Simulation summary

Formula	Space group	Theory	ΔH_mix relative to HoN (Fm3̄m) and YN (Fm3̄m) [meV per atom]	ν_VRH	Isotropic aggregate VP [km/s]	Transverse acoustic velocity vT in polycrystalline form [km/s]	ΘD (elastic) [K]
cubic Y₃HoN₄	Pm3̄m	DFT (PBEsol)	-1.997	0.200	6.885	4.218	572.5